First-principles data

[ωB97X-D3(BJ)] the gas-phase ligand exchange Ni(acac)2 + AlH(CH3)2 → NiH(acac) + Al(acac)(CH3)2, acac: acetylacetonate: second reactant's reacting Al–H bond length = 1.59 Å, Al-H Mayer BO (reacting bond, reactant 2) = 0.94, aluminum partial charge in reactant 2 (Hirshfeld scheme) = 0.55 e